DFT results

Ca2Pt2Ge [C2/c], r2SCAN structure, axes b < c < a by r2SCAN + Boltzmann transport with a constant mean free path (remark: not checked against measurements) -> Δρ⊥/ρ0 (orbital, averaged over three axes, Bλ = 100 T·nm) 2.0 %, Δρ⊥/ρ0 (orbital, averaged over three axes, Bλ = 1000 T·nm) 53 %, orbital Δρ/ρ (B ∥ I, three-axis average, Bℓ = 100 T nm) 1.2 %, orbital Δρ/ρ (B ∥ I, three-axis average, Bℓ = 1000 T nm) 32 %
hexagonal SrHgSn [P6_3mc], r²SCAN geometry by PBEsol + Boltzmann transport with a constant mean free path (remark: not checked against measurements) -> Δρ⊥/ρ0 (orbital, averaged over three axes, Bλ = 100 T·nm) 5.9 %, Δρ⊥/ρ0 (orbital, averaged over three axes, Bλ = 1000 T·nm) 170 %, orbital Δρ/ρ (B ∥ I, three-axis average, Bℓ = 100 T nm) 2.1 %, orbital Δρ/ρ (B ∥ I, three-axis average, Bℓ = 1000 T nm) 24 %
orthorhombic HfRhGe [Pnma], r2SCAN cell and atomic positions, with c > a > b by r2SCAN with spin–orbit coupling + Boltzmann transport with a constant mean free path (remark: not checked against measurements) -> Δρ⊥/ρ0 (orbital, averaged over three axes, Bλ = 100 T·nm) 1.5 %, Δρ⊥/ρ0 (orbital, averaged over three axes, Bλ = 1000 T·nm) 38 %, orbital Δρ/ρ (B ∥ I, three-axis average, Bℓ = 100 T nm) 0.42 %, orbital Δρ/ρ (B ∥ I, three-axis average, Bℓ = 1000 T nm) 12 %
monoclinic NbRh [P2/m], r2SCAN cell and atomic positions, with c > a > b by LAK + Boltzmann transport with a constant mean free path (remark: not checked against measurements; the lattice has imaginary phonons at 295 K in one or more functionals) -> Δρ⊥/ρ0 (orbital, averaged over three axes, Bλ = 100 T·nm) 1.9 %, Δρ⊥/ρ0 (orbital, averaged over three axes, Bλ = 1000 T·nm) 46 %, orbital Δρ/ρ (B ∥ I, three-axis average, Bℓ = 100 T nm) 0.70 %, orbital Δρ/ρ (B ∥ I, three-axis average, Bℓ = 1000 T nm) 15 %
orthorhombic Lu5Au2Te2 [Cmce], relaxed using the r2SCAN functional, b the shortest axis and a the longest by LAK + Boltzmann transport with a constant mean free path (remark: not checked against measurements; without dispersion, so weakly bound layers or chains may lie too far apart) -> Δρ⊥/ρ0 (orbital, averaged over three axes, Bλ = 100 T·nm) 4.0 %, Δρ⊥/ρ0 (orbital, averaged over three axes, Bλ = 1000 T·nm) 94 %, orbital Δρ/ρ (B ∥ I, three-axis average, Bℓ = 100 T nm) 2.0 %, orbital Δρ/ρ (B ∥ I, three-axis average, Bℓ = 1000 T nm) 31 %
orthorhombic OsB2 [Pmmn], r2SCAN structure, axes a < c < b by r2SCAN with spin–orbit coupling + Boltzmann transport with a constant mean free path (remark: not checked against measurements) -> Δρ⊥/ρ0 (orbital, averaged over three axes, Bλ = 100 T·nm) 0.49 %, Δρ⊥/ρ0 (orbital, averaged over three axes, Bλ = 1000 T·nm) 24 %, orbital Δρ/ρ (B ∥ I, three-axis average, Bℓ = 100 T nm) 0.14 %, orbital Δρ/ρ (B ∥ I, three-axis average, Bℓ = 1000 T nm) 6.2 %
Pt5SnP [P4/mmm], r2SCAN structure by HSE06 + Boltzmann transport with a constant mean free path (remark: not checked against measurements; the lattice has imaginary phonons at 295 K in one or more functionals) -> Δρ⊥/ρ0 (orbital, averaged over three axes, Bλ = 100 T·nm) 0.61 %, Δρ⊥/ρ0 (orbital, averaged over three axes, Bλ = 1000 T·nm) 26 %, orbital Δρ/ρ (B ∥ I, three-axis average, Bℓ = 100 T nm) 0.34 %, orbital Δρ/ρ (B ∥ I, three-axis average, Bℓ = 1000 T nm) 13 %
ZrTe [P-6m2], r2SCAN structure by r2SCAN with spin–orbit coupling + Boltzmann transport with a constant mean free path (remark: not checked against measurements; its Fermi surface is small, so slight doping could change this greatly) -> Δρ⊥/ρ0 (orbital, averaged over three axes, Bλ = 100 T·nm) 3.0 %, Δρ⊥/ρ0 (orbital, averaged over three axes, Bλ = 1000 T·nm) 130 %, orbital Δρ/ρ (B ∥ I, three-axis average, Bℓ = 100 T nm) 0.73 %, orbital Δρ/ρ (B ∥ I, three-axis average, Bℓ = 1000 T nm) 7.5 %
Ni3P-type Ta3Ge, r²SCAN geometry by r2SCAN + Boltzmann transport with a constant mean free path (remark: not checked against measurements) -> Δρ⊥/ρ0 (orbital, averaged over three axes, Bλ = 100 T·nm) 4.7 %, Δρ⊥/ρ0 (orbital, averaged over three axes, Bλ = 1000 T·nm) 120 %, orbital Δρ/ρ (B ∥ I, three-axis average, Bℓ = 100 T nm) 1.5 %, orbital Δρ/ρ (B ∥ I, three-axis average, Bℓ = 1000 T nm) 26 %
tetragonal Pt2Si, r²SCAN geometry by r2SCAN + Boltzmann transport with a constant mean free path (remark: not checked against measurements) -> Δρ⊥/ρ0 (orbital, averaged over three axes, Bλ = 100 T·nm) 0.81 %, Δρ⊥/ρ0 (orbital, averaged over three axes, Bλ = 1000 T·nm) 22 %, orbital Δρ/ρ (B ∥ I, three-axis average, Bℓ = 100 T nm) 0.28 %, orbital Δρ/ρ (B ∥ I, three-axis average, Bℓ = 1000 T nm) 10 %
Cr3Si-type Nb3Rh, r²SCAN geometry by PBEsol + Boltzmann transport with a constant mean free path (remark: not checked against measurements) -> Δρ⊥/ρ0 (orbital, averaged over three axes, Bλ = 100 T·nm) 2.2 %, Δρ⊥/ρ0 (orbital, averaged over three axes, Bλ = 1000 T·nm) 36 %, orbital Δρ/ρ (B ∥ I, three-axis average, Bℓ = 100 T nm) 1.0 %, orbital Δρ/ρ (B ∥ I, three-axis average, Bℓ = 1000 T nm) 11 %
cubic Nb3In [Pm-3n], r²SCAN geometry by r2SCAN + Boltzmann transport with a constant mean free path (remark: not checked against measurements; the lattice has imaginary phonons at 295 K in one or more functionals) -> Δρ⊥/ρ0 (orbital, averaged over three axes, Bλ = 100 T·nm) 2.7 %, Δρ⊥/ρ0 (orbital, averaged over three axes, Bλ = 1000 T·nm) 65 %, orbital Δρ/ρ (B ∥ I, three-axis average, Bℓ = 100 T nm) 0.93 %, orbital Δρ/ρ (B ∥ I, three-axis average, Bℓ = 1000 T nm) 9.9 %
cubic CaPtSi [P2_13], r²SCAN geometry by HSE06 + Boltzmann transport with a constant mean free path (remark: not checked against measurements) -> Δρ⊥/ρ0 (orbital, averaged over three axes, Bλ = 100 T·nm) 0.98 %, Δρ⊥/ρ0 (orbital, averaged over three axes, Bλ = 1000 T·nm) 41 %, orbital Δρ/ρ (B ∥ I, three-axis average, Bℓ = 100 T nm) 0.51 %, orbital Δρ/ρ (B ∥ I, three-axis average, Bℓ = 1000 T nm) 9.5 %
orthorhombic SrNiGe2 [Cmcm], DFT-r2SCAN optimised structure, c0 < a0 < b0 by r2SCAN + Boltzmann transport with a constant mean free path (remark: not checked against measurements) -> Δρ⊥/ρ0 (orbital, averaged over three axes, Bλ = 100 T·nm) 1.9 %, Δρ⊥/ρ0 (orbital, averaged over three axes, Bλ = 1000 T·nm) 51 %, orbital Δρ/ρ (B ∥ I, three-axis average, Bℓ = 100 T nm) 0.84 %, orbital Δρ/ρ (B ∥ I, three-axis average, Bℓ = 1000 T nm) 17 %
orthorhombic Sr2PbGe2 [Cmmm], after r2SCAN structural relaxation, unit cell with a < c < b by PBEsol + Boltzmann transport with a constant mean free path (remark: not checked against measurements) -> Δρ⊥/ρ0 (orbital, averaged over three axes, Bλ = 100 T·nm) 2.2 %, Δρ⊥/ρ0 (orbital, averaged over three axes, Bλ = 1000 T·nm) 51 %, orbital Δρ/ρ (B ∥ I, three-axis average, Bℓ = 100 T nm) 0.50 %, orbital Δρ/ρ (B ∥ I, three-axis average, Bℓ = 1000 T nm) 7.8 %
hexagonal LuAuSi [P-6m2], r²SCAN geometry by r2SCAN with spin–orbit coupling + Boltzmann transport with a constant mean free path (remark: not checked against measurements) -> Δρ⊥/ρ0 (orbital, averaged over three axes, Bλ = 100 T·nm) 1.4 %, Δρ⊥/ρ0 (orbital, averaged over three axes, Bλ = 1000 T·nm) 75 %, orbital Δρ/ρ (B ∥ I, three-axis average, Bℓ = 100 T nm) 0.23 %, orbital Δρ/ρ (B ∥ I, three-axis average, Bℓ = 1000 T nm) 5.0 %